| Compound | Case | Theory | Remark | Gallium-69 contact hyperfine constant [MHz] | Dipolar hyperfine coupling T(⁶⁹Ga) (A∥ = A_iso + 2T) [MHz] |
|---|---|---|---|---|---|
| wurtzite GaN | nearest-neighbor Li_Ga–Mn_Ga pair, charge 0, spin 1, about Cs symmetry, nucleus: Ga with 4 N at 1.93 to 2.01 Å, 3.2 Å from the atom with the most spin, mean of 2 alike | DD-PBE0 on HSE06 geometries | the isotropic part lacks core polarization | 25.7 | 2.09 |